Computed values

Crystal	Space group	System	Theory	Cell volume per atom [Å³/atom]
indium tin selenide (In2SnSe)	I-42d	-	N12	33.2
scandium aluminum nitride (ScAl3N4)	Amm2	under uniaxial strain of -0.8% in the [010] direction	SOGGA	11.3
Rh-Ni compound Rh5Ni	P4/mmm	under uniaxial strain of -2% in the [001] direction	r²SCAN-L	13.4
Mo-Cu compound MoCu	Pmma	-	MACE-MPA-0 (machine-learned potential)	13.8